First-principles data

r2SCAN gives stannite Cu2ZnSiTe4 (temperature: 300) a lattice thermal conductivity in its best direction at 300 K by the Boltzmann equation in r2SCAN of 9.22 W/(m K), a mean lattice thermal conductivity with one isotope of each element at 300 K by the Boltzmann equation in r2SCAN of 8.81 W/(m K), a share of the heat-carrying phonons' scattering that is by four-phonon collisions at 300 K by the Boltzmann equation in r2SCAN of 15.5 %, a free path beyond which half of the heat is carried at 300 K by the Boltzmann equation in r2SCAN of 142.4 nm, a lattice thermal conductivity along a at 300 K by the Boltzmann equation in r2SCAN of 9.22 W/(m K) and a lattice thermal conductivity along b at 300 K by the Boltzmann equation in r2SCAN of 9.22 W/(m K).
r2SCAN gives VW2O6 (space group P42/mnm) a magnetic moment of 0.0 μB per atom.
r²SCAN+rVV10 gives SrSi2 (space group P-3m1) a shear modulus of 41 GPa and a Young's modulus of 100 GPa.
r²SCAN+U+rVV10 predicts that KCoO2 (space group No. 61) has a shear modulus of 28 GPa and a Young's modulus of 72 GPa.
r²SCANh predicts that MgAlON (space group No. 109) has a calculated band gap of 5.8 eV.
r2SCAN gives Ba4Pt11In (space group No. 160) a density of 11.70 g/cm³, an energy above competing phases of 53 meV/atom, a cohesive energy of 5.26 eV/atom and a states at Fermi level of 0.52 per eV per atom.
AMSET without the carriers' screening of phonons (r²SCAN's bands fitted to HSE06's, with spin-orbit coupling) predicts that CsAu3S2 (space group No. 164) (temperature: 900, bands: hse06, carriers: holes, doping: 19) has a Seebeck coefficient with 10¹⁹ holes per cm³ at 900 K by AMSET of 459 μV/K, a peak power factor with holes at 900 K by AMSET of 4.2 μW/(cm K²), a peak power factor with holes at 900 K by AMSET along the best axis of 5.7 μW/(cm K²), a ratio of the best axis's peak power factor with holes at 900 K by AMSET to the worst axis's at that doping of 5.4 and a peak figure of merit with holes at 900 K for an assumed lattice of 0.31.
HSE06 predicts that Hg3W4Mo2Se12 (space group C2/m) has a calculated band gap of 0.9 eV.
r²SCAN+rVV10 gives CaPb4Se5 (space group No. 129) a magnetic moment of 0.0 μB per atom.
r2SCAN predicts that Ta2Mn13Co8B6 (space group No. 225) has a formation energy of -0.2 eV per atom.
r²SCAN+rVV10 gives KScS2 (space group R-3m) (temperature: 300, grain: 20) a lattice thermal conductivity along c at 300 K by the Boltzmann equation in r2SCAN of 4.82 W/(m K).
derived from perturbation theory for the dielectric response (r²SCAN) gives Pb3GeTe4 (space group No. 217) a largest principal refractive index of 4.68 and a mean Born charge of Pb of 5.65 e.